DFT results

1. titanium(III) nitride (TiN) (Fm-3m), randomly distributed F_N substitutional defects, 12.0 defects per 100 lattice sites, i.e. 24% of the N sublattice: PBEsol typical dNN(F–F) 2.51 angstrom, typical separation of F from its nearest N neighbour 2.82 angstrom, typical separation of F from its nearest Ti neighbour 2.15 angstrom, typical dNN(N–N) 2.97 angstrom, typical separation of N from its nearest Ti neighbour 1.99 angstrom, typical dNN(Ti–Ti) 2.76 angstrom